DFT results

La3ScZn4 [P4/mmm], neutral Zn vacancy (5-fold site), 32-atom cell, from the pure elements by PET-OMat-S (machine-learned potential) -> formation energy 1.37 eV
orthorhombic Ag5 Ba1 Ga2 [Immm] by PET-OMAD-S (machine-learned potential) (remark: without LO-TO splitting) -> highest zone-center phonon 202 cm⁻¹
CdI2-type hafnium diselenide, I dopant on a Se site (ISe), 1 out of 18 by HSE06+D3(BJ) (remark: doubtful: it includes the strain energy of another functional's geometry) -> substitution energy 0.58 eV
(11-20)-oriented trigonal Al1 Ba1 H1 Sn1 surface [P3m1], thickness t = 11.4 Å by HSE -> distance between the film's outermost nuclei 11.43 Å, shortest distance between two atoms 1.651 Å
CaF2-type nickel disilicide, Mg dopant on a Ni site (MgNi), 1 out of 16 by r2SCAN+rVV10 -> substitution energy 4.29 eV
cubic Bi2 Pt3 Se2 [I213] by HSE -> density of states within about 0.4 eV of the Fermi level 0.190 states/eV per atom
Ag6Cu5Al [Amm2] by BLYP -> density of states within about 0.4 eV of the Fermi level 0.304 states/eV per atom
RhP3 [Im-3], Ru substituting for Rh, 1 in 8 by r²SCAN -> substitution energy 0.35 eV
V5Pd [C2/m], (010) surface, 9.1 Å film by HSE -> calculated band gap 0.00 eV
D022 tantalum trialuminide, In dopant on a Ta site (InTa), 1 out of 9 by HSE -> density of states within about 0.4 eV of the Fermi level 0.198 states/eV per atom
monoclinic Cr1 O5 P1 [Cc] by DD-r2SCANH -> calculated widest gap near the Fermi level 3.591 eV, calculated gap between filled and empty levels 3.591 eV, largest spin moment on one atom 1.029 μB
trigonal S4 Sn1 Ti1 [P-3m1], Al dopant on a Ti site (AlTi), 12.5% Al doping by HSE06+D3(BJ) (remark: doubtful) -> net spin moment of the cell 0.500 μB, largest spin moment on one atom 0.079 μB
Bi2Se3O10 [C2/c] by r²SCAN -> calculated widest gap near the Fermi level 3.898 eV, calculated gap between filled and empty levels 3.898 eV
Ta4Ru5Co [C2/m] by PET-OMat-S (machine-learned potential) -> volume 15.3 Å³ per atom
tetragonal Al6 Au1 Cu4 Pd1 [I4/mmm] by r²SCAN -> calculated band gap 0.00 eV
(10-10)-oriented trigonal Ag1 Pd2 Sn2 surface [P-3m1], thickness t = 3.9 Å by GGA-PBEsol -> surface energy 1.32 J/m²
cubic Co1 Rh1 Sn1 Zn1 [F-43m] by GGA-PBEsol -> lattice constant a 6.065 Å, density 10.30 g/cm³, mean distance to the nearest neighbour 2.626 Å, shortest distance between two atoms 2.626 Å
triclinic ordered Sn0.5Ge0.5SeTe [P1] by PET-MAD-S 1.6 (machine-learned potential) -> bulk modulus 17 GPa
orthorhombic Cd1 Cs2 Pb1 [Cmcm] by DFT-LDA (remark: doubtful: it includes the strain energy of another functional's geometry) -> formation energy -0.22 eV per atom
2H-indium arsenide, Ti dopant on an In site (TiIn), 1 out of 18 by optPBE-vdW (remark: doubtful: the moment doesn't fit the electron count, so bands are partly filled on this k-mesh) -> net spin moment of the cell 0.750 μB, largest spin moment on one atom 0.587 μB
CaThI6 [C2/m], sheet, 2 layers by MACE-MPA-0+D3(BJ) (machine-learned potential) -> cleavage energy 0.21 J/m²
In4NP3 [Pmm2], neutral P-on-N antisite, 32-atom cell, from the pure elements by N12 (remark: doubtful: it includes the strain energy of another functional's geometry) -> formation energy -1.47 eV
tetragonal Co1 Ir1 Si2 Sr2 [P-4m2], neutral interstitial Ar atom (Ar_i), 24-atom cell, μi = μi(pure element) by r2SCAN+rVV10 -> formation energy 1.81 eV
orthorhombic Hf1 Ni5 Ru1 Zn1 [Amm2] by MACE-MPA-0 (machine-learned potential) -> bulk modulus 167 GPa